Simulation summary

With DFT (r2SCAN), we obtain for Hf2Nb2CN3 (P-3m1) an ab-plane electron-phonon resistivity at 300 K of 64.04 uOhm cm, a phonon-limited resistivity along the c axis at 300 K of 36.80 uOhm cm, an electron-phonon coupling constant λ of 0.458 and a conduction-electron mean free path at 300 K of 4.162 nm.